DFT results

amorphous Ge31Sb36Se33 (at.%) by r2SCAN+rVV10 (remark: a learned potential made the glass; this method failed its lab check; its conductivities tend to be low) → AF thermal conductivity at room temperature 0.173 W/m·K, Dth at room temperature 0.125 mm²/s
amorphous Ca68Zr20B7Mg5 by r2SCAN meta-GGA (remark: a learned potential made the glass; the alloy has partly unmixed; this method failed its lab check) → total thermal conductivity at room temperature 6.61 W/m·K, thermal conductivity due to electrons at room temperature 6.23 W/m·K, vibrational contribution to the thermal conductivity at room temperature 0.38 W/m·K
amorphous Si0.91Ca0.09O1.59N0.22 by r2SCAN+rVV10 (remark: a learned potential made the glass; the cells have voids) → optical relative permittivity ε_opt 2.43, ε_static 5.35
amorphous (GeO2)0.667(Ta2O5)0.333 by r2SCAN+rVV10 (remark: a learned potential made the glass; this method failed its lab check; its conductivities tend to be low) → AF thermal conductivity at room temperature 0.610 W/m·K, Dth at room temperature 0.293 mm²/s
amorphous B35C28N27H10 (2.895 g/cm3) by r2SCAN with HSE06's shift (remark: a learned potential made the glass; this method failed a lab check: refractive index) → n(633 nm) 2.698
amorphous Hf0.59Al0.41O0.79N0.67 by r2SCAN+rVV10 (remark: a learned potential made the glass; this method failed its lab check; its conductivities tend to be low) → Allen–Feldman thermal conductivity κAF at T = 100 K 0.333 W/m·K, Allen–Feldman thermal conductivity κAF at T = 150 K 0.476 W/m·K, Allen–Feldman thermal conductivity κAF at T = 200 K 0.596 W/m·K, Allen–Feldman thermal conductivity κAF at T = 250 K 0.689 W/m·K, Allen–Feldman thermal conductivity κAF at T = 400 K 0.851 W/m·K, Allen–Feldman thermal conductivity κAF at T = 500 K 0.904 W/m·K
amorphous Zr56Ti23Al21 oxide by r2SCAN+rVV10 (remark: a learned potential made the glass) → optical relative permittivity ε_opt 4.50, ε_static 23.5
amorphous La59Al22Ti11Nb8 oxide by r2SCAN+rVV10 (remark: a learned potential made the glass; this method failed its lab check; its conductivities tend to be low) → Allen–Feldman thermal conductivity κAF at T = 100 K 0.398 W/m·K, Allen–Feldman thermal conductivity κAF at T = 150 K 0.538 W/m·K, Allen–Feldman thermal conductivity κAF at T = 200 K 0.637 W/m·K, Allen–Feldman thermal conductivity κAF at T = 250 K 0.705 W/m·K, Allen–Feldman thermal conductivity κAF at T = 400 K 0.812 W/m·K, Allen–Feldman thermal conductivity κAF at T = 500 K 0.845 W/m·K
amorphous (ZnO)0.46(SnO2)0.23(GeO2)0.17(WO3)0.14 by r2SCAN+rVV10 (remark: a learned potential made the glass; this method failed its lab check; its conductivities tend to be low) → Allen–Feldman thermal conductivity κAF at T = 600 K 0.742 W/m·K
amorphous Ti35Si33Nb32 oxide by r2SCAN+rVV10 (remark: a learned potential made the glass) → optical relative permittivity ε_opt 3.73, ε_static 13.4
amorphous (SiO2)0.75(Al2O3)0.087(TiO2)0.163 by r2SCAN+rVV10 (remark: a learned potential made the glass) → harmonic specific heat at 500 K 0.945 J/(g K), harmonic specific heat at 600 K 1.00 J/(g K)
amorphous Si0.89Al0.11O0.67N0.85 by r2SCAN+rVV10 (remark: a learned potential made the glass; this method failed its lab check; its conductivities tend to be low) → Allen–Feldman thermal conductivity κAF at T = 600 K 1.55 W/m·K
a-Si22.1B7.6Zr4.8O65.4 by r2SCAN with HSE06's shift (remark: a learned potential made the glass) → computed optical gap E_opt from Tauc extrapolation 6.018 eV, n(633 nm) 1.572
amorphous Ga10Ge5Se85 (at.%) by a learned potential → density 4.195 g/cm^3, atom density 32.504 atoms/nm³, ⟨CN⟩ 2.351
amorphous ZrO2, Sb on Zr's site, mean over sites by HSE06 hybrid DFT (remark: this method failed its lab check; a learned potential made the glass) → (+1/0) CTL above the VBM 3.84 eV, (+1/0) CTL below the CBM 1.37 eV, (0/−1) CTL above the VBM 2.61 eV, (0/−1) CTL below the CBM 2.60 eV, (+1/−1) CTL above the VBM 3.22 eV, (+1/−1) CTL below the CBM 1.99 eV
amorphous H30N30Si40 (1.985 g/cm3) by r2SCAN with HSE06's shift (remark: a learned potential made the glass; this method failed a lab check: refractive index) → n(633 nm) 2.241